DFT results

| compound | space group | system | method | remark | surface energy [J/m²] |
|---|---|---|---|---|---|
| La<sub>5</sub>Bi<sub>4</sub>Se(1 0 3) slab | Immm, orthorhombic | - | r²SCAN | - | 0.7 |
| CaCoIO<sub>6</sub>(10-11) slab | P312, trigonal | non-spin-polarized | r²SCAN | may be polar | 1.2 |